First-principles data

Task: estimate the a learned potential, on slabs that it relaxed and DFT didn't result for CsSnAsTe (Pmn21).
Answer: mean surface energy of the equilibrium shape, from slabs that a learned potential relaxed and DFT didn't 0.25 J/m², share of the equilibrium shape on its main form of face, from slabs that a learned potential relaxed and DFT didn't 42 %, flatness of the equilibrium shape, from slabs that a learned potential relaxed and DFT didn't 1.48, elongation of the equilibrium shape, from slabs that a learned potential relaxed and DFT didn't 1.49 and sphericity of the equilibrium shape, from slabs that a learned potential relaxed and DFT didn't 0.85

Task: estimate the a learned potential, on slabs that it relaxed and DFT didn't result for Zn7In5N8 (P3m1) (face: (1 1 0)).
Answer: mean surface energy of the equilibrium shape, from slabs that a learned potential relaxed and DFT didn't 0.72 J/m², share of the equilibrium shape on its main form of face, from slabs that a learned potential relaxed and DFT didn't 58 %, flatness of the equilibrium shape, from slabs that a learned potential relaxed and DFT didn't 2.43, elongation of the equilibrium shape, from slabs that a learned potential relaxed and DFT didn't 1, sphericity of the equilibrium shape, from slabs that a learned potential relaxed and DFT didn't 0.76 and share of the equilibrium shape on {110}, from slabs that a learned potential relaxed and DFT didn't 23 %

Q: What does a learned potential, on slabs that it relaxed and DFT didn't give for Ni6SiTe2 (I4mm)?
A: The mean surface energy of the equilibrium shape, from slabs that a learned potential relaxed and DFT didn't is 0.93 J/m², the share of the equilibrium shape on its main form of face, from slabs that a learned potential relaxed and DFT didn't is 53 %, the flatness of the equilibrium shape, from slabs that a learned potential relaxed and DFT didn't is 2.3, the elongation of the equilibrium shape, from slabs that a learned potential relaxed and DFT didn't is 1 and the sphericity of the equilibrium shape, from slabs that a learned potential relaxed and DFT didn't is 0.81.

Task: estimate the a learned potential, on slabs that it relaxed and DFT didn't result for Zr5Bi3 (P63/mcm) (face: (0 0 1)).
Answer: mean surface energy of the equilibrium shape, from slabs that a learned potential relaxed and DFT didn't 1.21 J/m², share of the equilibrium shape on its main form of face, from slabs that a learned potential relaxed and DFT didn't 28 %, flatness of the equilibrium shape, from slabs that a learned potential relaxed and DFT didn't 1.09, elongation of the equilibrium shape, from slabs that a learned potential relaxed and DFT didn't 1, sphericity of the equilibrium shape, from slabs that a learned potential relaxed and DFT didn't 0.97 and share of the equilibrium shape on {001}, from slabs that a learned potential relaxed and DFT didn't 1 %

Q: What does a learned potential, on slabs that it relaxed and DFT didn't give for In4Se3 (Pnnm)?
A: The mean surface energy of the equilibrium shape, from slabs that a learned potential relaxed and DFT didn't is 0.50 J/m², the share of the equilibrium shape on its main form of face, from slabs that a learned potential relaxed and DFT didn't is 22 %, the flatness of the equilibrium shape, from slabs that a learned potential relaxed and DFT didn't is 1.15, the elongation of the equilibrium shape, from slabs that a learned potential relaxed and DFT didn't is 1.28 and the sphericity of the equilibrium shape, from slabs that a learned potential relaxed and DFT didn't is 0.93.

Q: What does a learned potential, on slabs that it relaxed and DFT didn't give for MgCuP (P-62m)?
A: The mean surface energy of the equilibrium shape, from slabs that a learned potential relaxed and DFT didn't is 1.07 J/m², the share of the equilibrium shape on its main form of face, from slabs that a learned potential relaxed and DFT didn't is 48 %, the flatness of the equilibrium shape, from slabs that a learned potential relaxed and DFT didn't is 1.15, the elongation of the equilibrium shape, from slabs that a learned potential relaxed and DFT didn't is 1 and the sphericity of the equilibrium shape, from slabs that a learned potential relaxed and DFT didn't is 0.94.

Task: estimate the a learned potential, on slabs that it relaxed and DFT didn't result for SrNiO3 (Pnma).
Answer: mean surface energy of the equilibrium shape, from slabs that a learned potential relaxed and DFT didn't 1.08 J/m², share of the equilibrium shape on its main form of face, from slabs that a learned potential relaxed and DFT didn't 46 %, flatness of the equilibrium shape, from slabs that a learned potential relaxed and DFT didn't 1.07, elongation of the equilibrium shape, from slabs that a learned potential relaxed and DFT didn't 2.12 and sphericity of the equilibrium shape, from slabs that a learned potential relaxed and DFT didn't 0.86

Task: estimate the a learned potential, on slabs that it relaxed and DFT didn't result for La3NTe (P63/mmc).
Answer: mean surface energy of the equilibrium shape, from slabs that a learned potential relaxed and DFT didn't 0.71 J/m², share of the equilibrium shape on its main form of face, from slabs that a learned potential relaxed and DFT didn't 52 %, flatness of the equilibrium shape, from slabs that a learned potential relaxed and DFT didn't 1, elongation of the equilibrium shape, from slabs that a learned potential relaxed and DFT didn't 1.55 and sphericity of the equilibrium shape, from slabs that a learned potential relaxed and DFT didn't 0.93

Q: What does a learned potential, on slabs that it relaxed and DFT didn't give for NaPd3P6 (C2/c)?
A: The mean surface energy of the equilibrium shape, from slabs that a learned potential relaxed and DFT didn't is 1.14 J/m², the share of the equilibrium shape on its main form of face, from slabs that a learned potential relaxed and DFT didn't is 46 %, the flatness of the equilibrium shape, from slabs that a learned potential relaxed and DFT didn't is 1.89, the elongation of the equilibrium shape, from slabs that a learned potential relaxed and DFT didn't is 1.03 and the sphericity of the equilibrium shape, from slabs that a learned potential relaxed and DFT didn't is 0.85.

Task: estimate the a learned potential, on slabs that it relaxed and DFT didn't result for CsBaAu2Sb2 (P-3m1).
Answer: mean surface energy of the equilibrium shape, from slabs that a learned potential relaxed and DFT didn't 0.57 J/m², share of the equilibrium shape on its main form of face, from slabs that a learned potential relaxed and DFT didn't 24 %, flatness of the equilibrium shape, from slabs that a learned potential relaxed and DFT didn't 1.43, elongation of the equilibrium shape, from slabs that a learned potential relaxed and DFT didn't 1 and sphericity of the equilibrium shape, from slabs that a learned potential relaxed and DFT didn't 0.94

Q: What does a learned potential, on slabs that it relaxed and DFT didn't give for KIr8Ga6Bi2 (P4/mmm)?
A: The mean surface energy of the equilibrium shape, from slabs that a learned potential relaxed and DFT didn't is 0.68 J/m², the share of the equilibrium shape on its main form of face, from slabs that a learned potential relaxed and DFT didn't is 70 %, the flatness of the equilibrium shape, from slabs that a learned potential relaxed and DFT didn't is 4.81, the elongation of the equilibrium shape, from slabs that a learned potential relaxed and DFT didn't is 1 and the sphericity of the equilibrium shape, from slabs that a learned potential relaxed and DFT didn't is 0.63.

Q: What does a learned potential, on slabs that it relaxed and DFT didn't give for Ag2ZnSiTe4 (I-42m) (face: (0 0 1))?
A: The mean surface energy of the equilibrium shape, from slabs that a learned potential relaxed and DFT didn't is 0.42 J/m², the share of the equilibrium shape on its main form of face, from slabs that a learned potential relaxed and DFT didn't is 37 %, the flatness of the equilibrium shape, from slabs that a learned potential relaxed and DFT didn't is 1.14, the elongation of the equilibrium shape, from slabs that a learned potential relaxed and DFT didn't is 1, the sphericity of the equilibrium shape, from slabs that a learned potential relaxed and DFT didn't is 0.95 and the share of the equilibrium shape on {001}, from slabs that a learned potential relaxed and DFT didn't is 14 %.

Q: What does a learned potential, on slabs that it relaxed and DFT didn't give for NaYAg2 (P4/nmm)?
A: The mean surface energy of the equilibrium shape, from slabs that a learned potential relaxed and DFT didn't is 0.46 J/m², the share of the equilibrium shape on its main form of face, from slabs that a learned potential relaxed and DFT didn't is 66 %, the flatness of the equilibrium shape, from slabs that a learned potential relaxed and DFT didn't is 3.91, the elongation of the equilibrium shape, from slabs that a learned potential relaxed and DFT didn't is 1 and the sphericity of the equilibrium shape, from slabs that a learned potential relaxed and DFT didn't is 0.68.

Q: What does a learned potential, on slabs that it relaxed and DFT didn't give for Zr4Co2C (Fd-3m)?
A: The mean surface energy of the equilibrium shape, from slabs that a learned potential relaxed and DFT didn't is 2.38 J/m², the share of the equilibrium shape on its main form of face, from slabs that a learned potential relaxed and DFT didn't is 41 %, the flatness of the equilibrium shape, from slabs that a learned potential relaxed and DFT didn't is 1, the elongation of the equilibrium shape, from slabs that a learned potential relaxed and DFT didn't is 1 and the sphericity of the equilibrium shape, from slabs that a learned potential relaxed and DFT didn't is 0.98.

Q: What does a learned potential, on slabs that it relaxed and DFT didn't give for ordered InAs0.25P0.75 (P-43m)?
A: The mean surface energy of the equilibrium shape, from slabs that a learned potential relaxed and DFT didn't is 0.85 J/m², the share of the equilibrium shape on its main form of face, from slabs that a learned potential relaxed and DFT didn't is 96 %, the flatness of the equilibrium shape, from slabs that a learned potential relaxed and DFT didn't is 1, the elongation of the equilibrium shape, from slabs that a learned potential relaxed and DFT didn't is 1 and the sphericity of the equilibrium shape, from slabs that a learned potential relaxed and DFT didn't is 0.92.

Task: estimate the a learned potential, on slabs that it relaxed and DFT didn't result for TaW2N3 (P3121).
Answer: mean surface energy of the equilibrium shape, from slabs that a learned potential relaxed and DFT didn't 2.61 J/m², share of the equilibrium shape on its main form of face, from slabs that a learned potential relaxed and DFT didn't 30 %, flatness of the equilibrium shape, from slabs that a learned potential relaxed and DFT didn't 1, elongation of the equilibrium shape, from slabs that a learned potential relaxed and DFT didn't 1 and sphericity of the equilibrium shape, from slabs that a learned potential relaxed and DFT didn't 0.95